First-principles data

With r²SCAN+rVV10, we obtain for La6As2Se3S (space group C2/m) a density of states at the Fermi energy of 0.41 per eV per atom.
Calculations on K3NaNp2O9 (space group P-3m1) with r²SCAN shifted to the HSE06 gap yield a direct-transition absorption onset at α = 1 × 10⁴ cm⁻¹ of 3.40 eV, a calculated absorption onset relative to the band gap of 0.57 eV, a direct-transition absorption onset at α = 10 × 10⁴ cm⁻¹ of 3.68 eV, an α_direct at λ = 589 nm of 0.00 per μm and a photovoltaic efficiency limit of a 0.5 μm film from direct optical transitions of 1.9 %.